DFT results

1. ordered CdS0.5Se0.5 [#166]: PET-OMAD-S (machine-learned potential) E_f -0.5 eV/atom